DFT results

With GGA-PBE, we obtain for orthorhombic CeGa3O4 (Amm2, no. 38) (15 GPa) a net moment of 0.08 μB/atom. Calculations on CdCr2Se4 spinel with GGA-PBEsol yield a net moment of 0.86 μB/atom. In the lab, it shows a saturation moment per atom of 0.854 μB (spinel). Calculations on CoPd (Pm) with GGA-PBE yield a net moment of 1.07 μB/atom. Measurements on CoPd (Fm-3m) find a saturation moment per atom of 1.16 μB (extrapolated to 0 K and infinite field, magnetic induction). Calculations on hexagonal MoS2Se2V (P-6m2, no. 187) with PBE+D3(BJ) yield a net moment of 0.11 μB/atom. With PW91, we obtain for rhombohedral Co3GeRuSi3 (R3, no. 146) a net moment of 0.12 μB/atom. Calculations on hexagonal LaLi3Mn2 (P6/mmm, no. 191) with GGA-PBEsol (remark: not the ground state) yield a net moment of 1.11 μB/atom. With DFT-LDA, we obtain for InFe2GaO6 (P-3m1) (spins ferromagnetic) a net moment of 0.49 μB/atom. Calculations on orthorhombic Fe2OSe (Cmmm, no. 65) (+2% biaxial strain parallel to (001)) with HSE06 hybrid DFT yield a net moment of 0.00 μB/atom. Calculations on tetragonal Fe2Ni3Pt3 (P-4m2, no. 115) (-3% biaxial strain parallel to (001)) with GGA-PBE yield a net moment of 1.17 μB/atom. Calculations on orthorhombic Cr2Mg2MnO8 (Pmn21, no. 31) with r2SCAN meta-GGA yield a net moment of 0.54 μB/atom. With GGA-PBEsol, we obtain for RuNbO4 (Cmmm) a net moment of 0.04 μB/atom. With HSE06 hybrid DFT, we obtain for monoclinic LiMn2NaTe4 (Pm, no. 6) a net moment of 1.00 μB/atom. Calculations on a sheet of CoPd5Br2 with HSE06 hybrid DFT yield a net moment of 0.62 μB/atom. Calculations on orthorhombic FeNiPdPt (Pmmm, no. 47) (uniaxially strained by -1% along [010]) with GGA-PBEsol yield a net moment of 1.16 μB/atom. With GGA-PBEsol, we obtain for cubic F3HgNi (Pm-3m, no. 221) (ferromagnetic (110) sheets with alternating magnetization) a net moment of 0.00 μB/atom. With vdW-DF-C09, we obtain for monoclinic In2O3S3V2 (C2, no. 5) a net moment of 0.38 μB/atom. With GGA-PBE, we obtain for tetragonal LiMg6MnO8 (P4/mmm, no. 123) a net moment of 0.25 μB/atom. With r2SCAN meta-GGA, we obtain for tetragonal FeO6Sr2V (P4/mmm, no. 123) a net moment of 0.39 μB/atom. Calculations on orthorhombic Gd3Ni4P2Si2 (Immm, no. 71) with PBE+U yield a net moment of 1.97 μB/atom. With DFT-LDA, we obtain for Li2MnO2 (P-3m1) (+1.5% uniaxial strain along [0001], other dimensions held) a net moment of 1.00 μB/atom. With rev-vdW-DF2, we obtain for trigonal S2Se2SnV (P3m1, no. 156) (+2.25% biaxial strain parallel to (0001)) a net moment of 0.17 μB/atom. With GGA-PBE, we obtain for Mn2AsCl (P4mm) (+2.4% biaxial strain in the (001) plane, other dimensions held) a net moment of 0.00 μB/atom. With r2SCAN meta-GGA, we obtain for monoclinic As2MnO9Sr2 (C2/c, no. 15) a net moment of 0.21 μB/atom. With GGA-PBEsol, we obtain for trigonal CoMnNi (P3m1, no. 156) a net moment of 1.19 μB/atom. With GGA-PBEsol, we obtain for monoclinic Al2CoNi (Pm, no. 6) (+0.8% biaxial strain parallel to (001)) a net moment of 0.07 μB/atom. With GGA-PBE, we obtain for tetragonal CoCuTi2 (P4/mmm, no. 123) (+1% biaxial strain parallel to (100)) a net moment of 0.09 μB/atom. Calculations on orthorhombic Ag2CoCu (Pmm2, no. 25) (-3% biaxial strain parallel to (001)) with GGA-PBEsol yield a net moment of 0.39 μB/atom. Calculations on tetragonal Co2GdGeSi (I4mm, no. 107) with GGA-PBE yield a net moment of 1.42 μB/atom. With PBE+U, we obtain for monoclinic CrO3Pd (C2/c, no. 15) a net moment of 0.40 μB/atom. Calculations on orthorhombic MnRb2Te2 (Ibam, no. 72) with PBEsol+U yield a net moment of 1.00 μB/atom. Calculations on trigonal Ag2Co7Sn3 (P3m1, no. 156) with WC yield a net moment of 0.70 μB/atom. Calculations on Sr2MnMoO6 (Fm-3m) (at 4.5 GPa) with vdW-DF-cx (remark: doubtful) yield a net moment of 0.13 μB/atom.